- Mo/o-HfO$_{2}$/Mo stack in short circuit ((001)-oriented Pca2_1 film, (110)-oriented metal), 8 cation planes thick, bcc Mo strained to fit the film, abrupt single-domain model, polarization counted from cubic fluorite, with 1/2 H added for each outermost cation at its top interface, polarized toward the top interface: PBEsol with a finer k-mesh on r2SCAN+rVV10 geometries (remark: not checked against measurements; includes any change in the interface's reconstruction) uncorrected ΔE$_{H}$ vs. stoichiometric interface and H$_{2}$ (0 K) -0.76 eV per H added